Calculated properties

Compound & Space group & System & Theory & Remark & Result \\
\hline
zinc-blende SiGe & F-43m & Pd on Si's site, an ordered alloy, net spin 1 μB at charge +1 and 0 μB at charge 0 & DD-r2SCAN & the same atoms are lower as another defect; the spin is unsure; such values missed their lab check & PL FWHM (0 K, electron capture, initial charge +1) 0.09 eV; emission linewidth at 0 K for hole capture by the 0 charge state 0.09 eV \\
alpha-quartz silicon dioxide & P3$_{2}$21, trigonal & osmium incorporated on the silicon sublattice, total spin moment of 2 μB in the +2 charge state and 1 μB in the +1 charge state & DD-r2SCAN & the spin is unsure; such values missed their lab check & PL FWHM (0 K, electron capture, initial charge +2) 0.60 eV; emission linewidth at 0 K for hole capture by the +1 charge state 0.61 eV \\
elemental silicon & - & interstitial tantalum, total spin moment of 3 μB in the +2 charge state and 2 μB in the +1 charge state & DD-r2SCAN & the spin is unsure; such values missed their lab check & PL FWHM (0 K, electron capture, initial charge +2) 0.11 eV; emission linewidth at 0 K for hole capture by the +1 charge state 0.11 eV \\
gallium(III) nitride & - & osmium incorporated on the gallium sublattice, total spin moment of 1 μB in the +2 charge state and 0 μB in the +1 charge state & HSE06 & such values missed their lab check & PL FWHM (0 K, electron capture, initial charge +2) 0.40 eV; emission linewidth at 0 K for hole capture by the +1 charge state 0.38 eV \\
HfO2 & Pca21 & Y on Hf's site, net spin 2 μB at charge +1 and 1 μB at charge 0 & HISS & the same atoms are lower as another defect; such values missed their lab check & PL FWHM (0 K, electron capture, initial charge +1) 0.56 eV \\
monoclinic indium gallium zinc oxide & P2/m, monoclinic & rhodium incorporated on the gallium sublattice, no cation disorder, net spin moment per supercell 2 μB in charge state 0 and 1 μB in charge state -1 & HISS & such values missed their lab check & emission linewidth at 0 K for hole capture by the -1 charge state 0.46 eV \\
4H-carborundum & P6$_{3}$mc, hexagonal & interstitial iron, total spin moment of 1 μB in the -1 charge state and 0 μB in the -2 charge state & HISS & such values missed their lab check & emission linewidth at 0 K for hole capture by the -2 charge state 0.41 eV \\
diamond-cubic Ge & Fd-3m & Fe on Ge's site, net spin 5 μB at charge -1 and 4 μB at charge -2 & r²SCAN & one charge would lose its carrier to a band; such values missed their lab check & emission linewidth at 0 K for hole capture by the -2 charge state 0.07 eV \\
β-gallia & C2/m, monoclinic & tellurium incorporated on the oxygen sublattice, O site with 3 Ga ligands, mean bond length 1.91 Å, net spin moment 1 μB when the charge is +3 and 0 μB when it is +2 & r²SCAN & one charge is never the lowest (negative U); such values missed their lab check & PL FWHM (0 K, electron capture, initial charge +3) 0.45 eV \\
monoclinic ZrO2 & P21/c & Si on Zr's site, net spin 1 μB at charge -1 and 0 μB at charge -2 & HISS & a lower electronic state was found; the host also self-traps holes; such values missed their lab check & emission linewidth at 0 K for hole capture by the -2 charge state 0.67 eV \\
β-Si3N4 & P63/m & O on N's site, on the N site with 3 Si neighbours at a mean 1.74 Å, net spin 1 μB at charge -2 and 0 μB at charge -3, in a metastable form at charge -2 & HISS & it has rearranged away from the named sites; one charge is never the lowest (negative U); such values missed their lab check & PL FWHM (0 K, electron capture, initial charge -2) 0.63 eV; emission linewidth at 0 K for hole capture by the -3 charge state 0.63 eV \\
α-aluminium oxide & R$\bar{3}$c, rhombohedral & oxygen interstitial, total spin moment of 1 μB in the +1 charge state and 0 μB in the 0 charge state & HISS & such values missed their lab check & PL FWHM (0 K, electron capture, initial charge +1) 0.51 eV \\
monoclinic ordered Hf$_{0.5}$Zr$_{0.5}$O$_{2}$ & Pc, monoclinic & tungsten incorporated on the hafnium sublattice, total spin moment of 0 μB in the +2 charge state and 1 μB in the +1 charge state & HSE06 & the host also self-traps holes; such values missed their lab check & emission linewidth at 0 K for hole capture by the +1 charge state 0.52 eV \\
HfSiO4 & I41/amd & Al on Si's site, net spin 1 μB at charge 0 and 0 μB at charge -1 & DD-r2SCAN & the same atoms are lower as another defect; such values missed their lab check & PL FWHM (0 K, electron capture, initial charge 0) 0.61 eV \\